{"formula": "GaAl3P3As", "sg": "Pmm2, No. 25", "xc": "GFN1-xTB (tight binding)", "volume per atom [Å³/atom]": 22}
{"formula": "CaScZn4", "sg": "Pmmm, No. 47", "case": "(001) in-plane biaxial strain of +2%", "xc": "PET-MAD-S 1.6 (machine-learned potential)", "volume per atom [Å³/atom]": 19}
{"formula": "NbPd2", "sg": "C2/m, No. 12", "xc": "PET-OMat-S (machine-learned potential)", "volume per atom [Å³/atom]": 16}
{"formula": "TiSn2O6", "sg": "P-31m, No. 162", "xc": "rigid-ion Morse (force field)", "volume per atom [Å³/atom]": 11}